Computed values

The (010) surface of ordered Bi₂S₂.₅Se₀.₅ [C2/m] (d_slab = 6.1 Å) was studied in DFT (PBEsol), where its surface formation energy equals 0.38 J/m^2. Within DFT (PBEsol), the (100) surface of Ag₂SrTe₂ [I4/mmm] (d_slab = 6.3 Å) is found to have a surface formation energy of 0.71 J/m^2.